## ZrSHCl [R3m, No. 160]
rev-vdW-DF2 results
electron effective mass: 0.94 m_0

## MnTe₂S₆ [C2/m, No. 12], atomically thin sheet, 1 ML
rVV10 results
remark: doubtful: the gap is so narrow that the bands may be inverted
electron effective mass: 0.65 m_0

## In₄Ga₂SbP₅ [C2, No. 5]
DFT-HSE06 results
electron effective mass: 0.08 m_0

## InGa₅Se₅S [Cm, No. 8], atomically thin sheet, 2 layers thick
rVV10 results
electron effective mass: 0.14 m_0

## InSbO3 [R-3], sheet, 2 layers
DFT-r2SCAN results
electron effective mass: 1.27 m_0

## 3R-Lu₂CCl₂
PBEsol+D3(BJ) results
electron effective mass: 0.42 m_0

## RbLiSnCl₆ [P312, No. 149]
DFT-PBEsol results
electron effective mass: 0.96 m_0

## CaMg₂S₃ [Immm, No. 71]
DFT (LDA) results
remark: doubtful
electron effective mass: 0.45 m_0

## SiGeO₄ [C2, No. 5]
DFT-PBEsol results
electron effective mass: 0.51 m_0

## AgZnGaTe₃ [P1, No. 1]
DFT-HSE06 results
electron effective mass: 0.10 m_0

## WSTe [Pm, No. 6], atomically thin sheet, 2 layers thick
rVV10 results
electron effective mass: 0.47 m_0

## W4SnS10 [Cm]
HSE06+D3(BJ) results
remark: doubtful: the gap is so narrow that the bands may be inverted
electron effective mass: 0.30 m_0

## SiSbSe₃ [R3̄, No. 148]
r²SCAN+D3(BJ)-ATM+SOC results
electron effective mass: 0.18 m_0

## Hf₃TiS₄Se₄ [Cm, No. 8], atomically thin sheet, 1 ML
HSE03 results
electron effective mass: 0.47 m_0

## scandium oxychloride [Pmmn, No. 59], atomically thin sheet, 2 layers thick
DFT (LDA) results
electron effective mass: 1.16 m_0

## Zr₂Pd₂AlSb [I4̄2d, No. 122]
DFT-HSE06 results
remark: doubtful
electron effective mass: 0.51 m_0

## Pt₂OCl₂ [I4₁/amd, No. 141]
DFT-HSE06 results
electron effective mass: 1.27 m_0

## SrMg5Se2S4 [C2]
DFT (LDA) results
remark: doubtful
electron effective mass: 0.41 m_0

## Li₂YLuF₈ [I4̄, No. 82]
DFT-r2SCAN results
electron effective mass: 0.59 m_0

## titanium orthosilicate [Pmmm, No. 47]
DFT-PBEsol results
remark: doubtful
electron effective mass: 1.07 m_0

## nickel metasilicate [C2/c, No. 15]
optB88-vdW results
remark: doubtful
electron effective mass: 7.83 m_0

## MgGe₂O₅ [C2/c, No. 15]
DFT-r2SCAN results
electron effective mass: 0.32 m_0

## Ba₂AuN [R3m, No. 160]
HISS results
electron effective mass: 0.35 m_0

## ScBi₂AlO₆ [P2₁/c, No. 14]
DFT-PBEsol results
electron effective mass: 0.57 m_0